HSE06 gives tetragonal LuAuP2 in P4/nmm a volume of 18.1 Å3/atom.
PET-OMat-S (machine-learned potential) predicts that Ca3Ni8Cd in R3m (at 5 GPa) has a volume of 14.3 Å3/atom.
PBEsol gives monoclinic BaSeCl in C2/m a volume of 29.5 Å3/atom.
PET-MAD-S 1.6 (machine-learned potential) predicts that rhombohedral Mg3Pb4S7 in R-3m (under 6 GPa) has a volume of 20.9 Å3/atom.